With r²SCAN with semicore states, we obtain for an O atom (bonded to 1 In, 1 Ga and 1 Zn at 1.87 to 2.16 Å) in amorphous In-Ga-Zn oxide (In:Ga:Zn = 3:1:2) (defect-free, quenched sample 6) (remark: such values missed their lab check; a learned potential made the glass) a ¹⁷O quadrupolar coupling constant C_Q of 3.01 MHz.